1. W3Nb2 (Fmmm): PET-OMAD-S (machine-learned potential) lowest optical-branch frequency at the BZ center (negative for an imaginary mode) 70.24 cm^-1
2. Mo3VS2Te6 (Pmm2), biaxially strained by +3% in the (010) plane: rev-vdW-DF2 theoretical bandgap energy 0.00 eV